Simulation summary

Ba₂Ag, (100) slab, ~12 Å thick, outermost Ag replaced by Cd
functional: r2SCAN meta-GGA
density of states N(E) averaged over approximately EF ± 0.2 eV: 1.094 states/eV per atom

tetragonal HfMoN(101) surface in P4/nmm, no. 129, t_film = 8.8 Å
functional: optB88-vdW
density of states N(E) averaged over approximately EF ± 0.2 eV: 0.659 states/eV per atom

YSc3Ni4 in R-3m
functional: r2SCAN meta-GGA
density of states N(E) averaged over approximately EF ± 0.2 eV: 0.626 states/eV per atom

tetragonal ordered FeGe₀.₅Si₀.₅(110) surface in P4/mmm, no. 123, t_film = 7.9 Å
functional: DFT (PBEsol)
density of states N(E) averaged over approximately EF ± 0.2 eV: 0.872 states/eV per atom